Simulation summary

compound  symmetry  method  bulk modulus [GPa]  measured
Ba₄Bi₂O₉  P-1  DFT-r2SCAN  72  -
Co₄GaSi₃Sr₂  P4mm  DFT-r2SCAN  79  -
BaAl2C2  P-3m1  DFT-r2SCAN  111  -
Cu₂Y₃  Cmmm  DFT-r2SCAN  59  -
LiZnN (lithium zinc nitride)  F-43m  DFT-r2SCAN  129  -
orthorhombic dinickel germanide  -  DFT-r2SCAN  185  -
CrNi4  I4/m  DFT-r2SCAN  200  -
Hf2TiN2  C2/m  DFT-r2SCAN  218  -
Au₂Gd₅Te  I4/mcm  DFT-r2SCAN  60  -
Sr3Ga2O6  I4/mmm  DFT-r2SCAN  126  -
Al₂Ga₃La₃O₁₄Sn  P321  DFT-r2SCAN  139  -
O₉V₄  Pnma  r2SCAN+U  116  -
ordered Mg₀.₅Zn₀.₅Se  P-4m2  r2SCAN+rVV10  58  -
Co₃TeO₆ (cobalt orthotellurate)  C2/c  r2SCAN+U  135  -
CrCuSe₄Zr  Imma  DFT-r2SCAN  75  -
O₄PtV  I4₁md  r2SCAN+U  262  -
MgP₁₀Si₇  P1  DFT-r2SCAN  46  -
Mn₃S₄Se₂  Pbca  DFT-r2SCAN  62  -
CoNi₄  I4/mmm  DFT-r2SCAN  223  -
CsNaSe  P4/nmm  r2SCAN+rVV10  22  -
BaCs₂O₆Se₂  R-3m  DFT-r2SCAN  31  -
Pt₄V  I4/m  DFT-r2SCAN  246  -
GaN₄Ti₈  I4/m  DFT-r2SCAN  181  -
AsLaTe  Pnma  r2SCAN+D4  62  -
Ag₂GaGeLa  P4/nmm  DFT-r2SCAN  85  -
BaSr2Ti2O7  I4/mmm  DFT-r2SCAN  150  -
tetragonal BaO2  I4/mmm  DFT-r2SCAN  77  bulk modulus 105 GPa
Fe₃Mn₁₃  Amm2  DFT-r2SCAN  89  -
PrMnRhSi2  I-4m2  DFT-r2SCAN  125  -
half-Heusler MnPtSn  F-43m  DFT-r2SCAN  115  -
CuGd₃O₆  P-1  r2SCAN+U  138  -
FeSc₂Tc₃  P6₃/mmc  DFT-r2SCAN  173  -